First-principles data

## Mo2SiP in P4mm
DFT (r2SCAN) results
formation energy: -0.42 eV/atom

## zirconium monoarsenide in R3m
MS1 results
formation energy: -1.19 eV/atom